DFT results

GaP in F-43m, recoiling P atom, bonded to 4 Ga, 144-atom cell at 0 K by r2SCAN molecular dynamics (remark: not checked against measurements) => minimum displacement threshold energy over 10 directions tested, for any lasting defect 11.4 eV, mean threshold displacement energy for a Frenkel pair, not necessarily of the struck atom, over 6 random directions 25.2 eV, E_d,min for a Frenkel pair of any atom, not just the primary knock-on atom, over 10 directions tried 12.5 eV